DFT (r2SCAN) predicts that sodium erbium sulfide (NaErS₂) (R-3m, rhombohedral) (remark: without LO-TO splitting) has a highest phonon wavenumber at q = 0 (without LO–TO splitting) of 285 cm⁻¹.